Relaxed structures from a DFT study of N on O's site next to N on O's site in GeO2 (P42/mnm)

They can include metastable forms, forms that only their symmetry keeps from distorting, and reference structures, such as a clean host or a free molecule. Many lattices were held, and may come from another functional. Learned potentials proposed many of the starting structures, and made any amorphous part.

A supercell with the defect (48 Ge, 2 N and 94 O atoms, net moment 2 μB), relaxed in HSE06:
144
Lattice="0 8.8233 8.6103 8.8233 0 -8.6103 0 8.8233 -8.6103" pbc="T T T"
O 7.472 7.469 -14.35
Ge 6.62 6.62 -12.915
O 5.269 7.971 -12.919
O 7.966 9.675 -12.913
Ge 8.821 4.411 -11.482
O 7.476 7.468 -11.481
Ge 4.409 8.818 -11.487
O 5.763 10.177 -11.482
O 7.473 11.882 -11.486
Ge 8.82 13.231 -11.482
O 5.283 7.977 -10.057
O 3.568 9.689 -10.052
Ge 6.621 11.035 -10.052
O 5.273 12.386 -10.051
O 7.962 14.084 -10.051
O 7.965 5.267 -10.046
Ge 6.618 6.619 -10.047
O 7.968 9.678 -10.045
O 7.479 3.053 -8.611
Ge 8.82 4.423 -8.611
O 5.756 5.77 -8.611
N 3.073 7.483 -8.611
O 7.472 7.471 -8.611
Ge 4.448 8.845 -8.611
O 5.771 10.184 -8.611
O 7.472 11.883 -8.611
Ge 8.821 13.232 -8.611
O 7.952 0.847 -7.165
Ge 6.617 2.204 -7.174
O 5.27 3.557 -7.176
O 3.56 5.261 -7.178
O 7.965 5.267 -7.176
Ge 2.19 6.601 -7.159
Ge 6.618 6.62 -7.174
O 0.844 7.958 -7.169
O 5.283 7.977 -7.165
O 3.568 9.689 -7.169
O 7.967 9.678 -7.176
Ge 2.221 11.046 -7.158
Ge 6.621 11.035 -7.17
O 5.273 12.386 -7.171
O 7.962 14.084 -7.171
Ge 6.614 15.435 -7.17
O 5.759 1.355 -5.74
O 3.06 3.06 -5.744
O 7.472 3.059 -5.741
Ge 4.414 4.412 -5.739
Ge 8.821 4.412 -5.739
O 1.351 5.756 -5.731
O 5.763 5.765 -5.741
O 3.057 7.469 -5.722
O 7.476 7.468 -5.74
Ge 0.003 8.828 -5.735
Ge 4.408 8.818 -5.735
O 1.354 10.178 -5.721
O 5.762 10.177 -5.739
O 3.061 11.891 -5.731
O 7.473 11.882 -5.736
Ge 4.415 13.239 -5.739
Ge 8.82 13.231 -5.739
O 5.762 14.588 -5.736
O 3.56 0.856 -4.31
Ge 6.615 2.203 -4.307
O 0.853 3.558 -4.306
O 5.268 3.559 -4.307
O 3.559 5.266 -4.306
O 7.967 5.264 -4.307
Ge 2.208 6.62 -4.297
Ge 6.62 6.62 -4.307
O 0.852 7.967 -4.301
O 5.268 7.971 -4.302
O 3.56 9.68 -4.301
O 7.966 9.676 -4.309
Ge 2.203 11.027 -4.297
Ge 6.615 11.027 -4.305
O 0.853 12.381 -4.306
O 5.267 12.382 -4.304
O 3.558 14.089 -4.305
O 7.968 14.088 -4.304
O 3.061 3.068 -2.88
Ge 4.415 4.416 -2.872
O 1.352 5.763 -2.867
O 5.762 5.765 -2.875
O 3.06 7.474 -2.865
O 7.472 7.469 -2.872
Ge -0.001 8.822 -2.868
Ge 4.412 8.825 -2.868
O 1.352 10.173 -2.865
O 5.759 10.178 -2.871
O 3.059 11.884 -2.867
O 7.472 11.882 -2.87
Ge 4.414 13.235 -2.872
O 1.351 14.579 -2.88
O 5.763 14.588 -2.87
O 3.058 16.292 -2.89
Ge 2.222 2.222 -1.452
Ge 2.191 15.425 -1.453
O 0.852 3.562 -1.433
O 3.563 5.272 -1.439
Ge 2.208 6.618 -1.434
Ge 6.614 6.612 -1.441
O 0.853 7.968 -1.433
O 5.267 7.969 -1.435
O 3.558 9.678 -1.433
O 7.952 9.67 -1.446
Ge 2.203 11.028 -1.434
Ge 6.617 11.027 -1.437
O 0.849 12.374 -1.439
O 5.27 12.38 -1.435
O 3.56 14.084 -1.433
O 0.844 16.781 -1.442
N 1.339 1.34 0
O 3.083 3.083 0
Ge 4.415 4.415 0
O 1.353 5.765 0
O 5.763 5.764 0
O 3.061 7.472 0
O 7.464 7.463 0
Ge 0 8.824 0
Ge 4.412 8.823 0
Ge 8.787 8.802 0
O 1.351 10.175 0
O 5.763 10.176 0
O 3.059 11.882 0
Ge 4.415 13.224 0
O 1.329 14.563 -0.001
O 0.852 3.562 1.432
O 3.562 5.272 1.438
Ge 2.208 6.618 1.433
O 0.853 7.969 1.433
O 5.267 7.969 1.434
O 3.558 9.678 1.433
Ge 2.204 11.029 1.433
O 0.849 12.374 1.438
O 1.352 5.763 2.866
O 3.06 7.474 2.864
Ge -0.001 8.822 2.867
Ge 4.412 8.825 2.867
O 1.352 10.173 2.864
Ge 2.208 6.62 4.296
O 0.852 7.967 4.3
Ge 2.204 11.027 4.297
Ge 0.004 8.828 5.734
O 1.354 10.178 5.721
